Computed values

crystal	symmetry	system	functional	remark	result	experimental value
Sc<sub>3</sub>GaN<sub>4</sub>	Pmmm, No. 47	Zr at the Sc position (site 3 of 4), x_Zr = 16.7%	HSE	-	theoretical largest spacing between adjacent energy levels near the Fermi level 0.957 eV; theoretical highest occupied to lowest unoccupied eigenvalue gap 0.000 eV	-
UAuSn	P63/mmc	(11-20) surface, 7.5 Å film	GGA-PBEsol	-	WF 3.9 eV	-
ScHfPt<sub>4</sub>In<sub>2</sub>	P-6m2, No. 187	neutral missing Hf atom, 32-atom host supercell, chemical potentials taken from the elemental phases	PET-MAD-S 1.6 (machine-learned potential)	-	E<sub>f</sub> 4.0 eV	-
Cs2TlVF6	-	(110) film, about 13 Å thick, with Cl for the outermost F	HSE	-	net magnetic moment μ 0.2 μ_B/atom	-
NaLiCuF<sub>6</sub>	P312, No. 149	(11-20) surface plane, 5.0 Å thick	HSE	-	net magnetic moment μ 0.1 μ_B/atom	-
Co2Al5	P63/mmc	-	OFR2	doubtful: it includes the strain energy of another functional's geometry	E<sub>f</sub> -0.5 eV atom⁻¹	formation enthalpy = -70 kcal/mol (298 K)
Sr2IrRh4Sb3	P-4m2	neutral Sb vacancy (5-fold site), 30-atom cell, from the pure elements	r²SCAN	-	E<sub>f</sub> 3.7 eV	-
BeHgS2	Pmn21	-	PET-OMat-S (machine-learned potential)	-	bulk elastic modulus 65 GPa	-
NiTeS2	R-3m	(11-20) surface, 6.8 Å film	HSE	-	WF 5.4 eV	-
CsLiCdO<sub>2</sub>	P-1, No. 2	(010) surface plane, 5.6 Å thick	r²SCAN	-	surface energy 0.6 J/m²	-
Li<sub>4</sub>RuH<sub>6</sub>	R-3c, No. 167	-	r²SCAN	-	theoretical largest spacing between adjacent energy levels near the Fermi level 2.832 eV; theoretical highest occupied to lowest unoccupied eigenvalue gap 2.832 eV	-
Fe2GaAl	Pm-3m	-	GGA-PBEsol	-	electronic DOS in a window of about ±0.4 eV centered on the Fermi energy 1.120 states/eV per atom; spin polarization P close to the Fermi level -57.72 %; maximum spin magnetic moment on a single atom 0.709 μB	-
Ti<sub>6</sub>Al<sub>2</sub>O	Fm-3m, No. 225	neutral missing O atom, 36-atom host supercell, chemical potentials taken from the elemental phases	r²SCAN	-	E<sub>f</sub> 6.1 eV	-
AlGeO3	P-31m	-	GGA-PBEsol	-	wavenumber of the lowest-lying optical phonon at the Brillouin zone centre (negative if imaginary) 191.8 cm-1	-
NiAgCu5	I4mm	(100) surface, 6.6 Å film	LDA	-	WF 4.7 eV	-
MgH<sub>2</sub>OCl<sub>2</sub>	Pnma, No. 62	(100) surface plane, 13.2 Å thick	GGA-PBEsol	-	ionization energy 7.3 eV	-
P2S3	Pmn21	sheet, 1 layer	HSE12s	-	EA 3.2 eV	-
Hf<sub>2</sub>WTiC<sub>4</sub>	R3m, No. 160	(11-20) surface plane, 4.7 Å thick	GGA-PBEsol	-	electronic DOS in a window of about ±0.2 eV centered on the Fermi energy 0.494 states/eV per atom	-
AgAs<sub>2</sub>	P2<sub>1</sub>/c, No. 14	-	PET-OMat-S (machine-learned potential)	-	atomic volume 24 Å^3/atom	-
Sn<sub>2</sub>TiPtS<sub>4</sub>Te<sub>4</sub>	Cm, No. 8	-	r²SCAN	-	E<sub>f</sub> -0.5 eV atom⁻¹	-
Li2SeI6	R-3	-	r2SCAN+D3(BJ)	-	E<sub>f</sub> -0.8 eV atom⁻¹	-
Hf<sub>12</sub>Ta<sub>8</sub>Ga<sub>11</sub>Ge	Amm2, No. 38	-	N12	-	electronic DOS in a window of about ±0.4 eV centered on the Fermi energy 0.526 states/eV per atom	-
TiV2	-	(10-10) film, about 13 Å thick	optB88-vdW	-	electronic DOS in a window of about ±0.2 eV centered on the Fermi energy 1.588 states/eV per atom	-
YScN<sub>2</sub>	R-3m, No. 166	(10-10) surface plane, 6.7 Å thick	TASK	-	EA 1.8 eV	-
Mo<sub>2</sub>STe<sub>3</sub>	Pmn2<sub>1</sub>, No. 31	2D form, 1 layer thick	r2SCAN+rVV10	doubtful	orientationally averaged effective hole mass (harmonic average) 1.212 m₀	-
TlSbTeO<sub>6</sub>	P312, No. 149	-	SevenNet-0 (machine-learned potential)	-	atomic volume 17 Å^3/atom	-
YSc<sub>3</sub>Pt<sub>4</sub>Ag<sub>4</sub>	Cm, No. 8	-	HSE12+SOC	doubtful: it includes the strain energy of another functional's geometry	energy of mixing ΔE<sub>mix</sub> (reference states: YPtAg and ScPtAg, both in space group Cmcm) 11.11 meV atom⁻¹	-
ScAgCr<sub>2</sub>O<sub>8</sub>	I-4m2, No. 119	neutral missing O atom (3-fold site), 36 atoms per supercell	GGA-PBEsol	-	net μ<sub>spin</sub> per cell 2 μB; maximum spin magnetic moment on a single atom 0.816 μB	-
sodium scandium chromium selenide (Na₂ScCrSe₄)	P2/m	-	rMS-RPBEl	-	maximum spin magnetic moment on a single atom 3.105 μB	-
Ti5Ru3	P4/mmm	(110) surface, 10.8 Å film	r2SCAN+SOC	-	WF 4.4 eV	-
TiPt<sub>4</sub>Se<sub>5</sub>Te<sub>5</sub>	P3m1, No. 156	neutral Ti self-interstitial, 45-atom host supercell, chemical potentials taken from the elemental phases	LDA	doubtful: it includes the strain energy of another functional's geometry	E<sub>f</sub> -1.8 eV	-
CuMn<sub>2</sub>Sn<sub>2</sub>	Pmma, No. 51	Al at the Sn position (6-fold site), x_Al = 25%	GGA-PBEsol	-	electronic DOS in a window of about ±0.4 eV centered on the Fermi energy 0.672 states/eV per atom; spin polarization P close to the Fermi level -1.32 %; net μ<sub>spin</sub> per cell 7.579 μB; maximum spin magnetic moment on a single atom 2.303 μB	-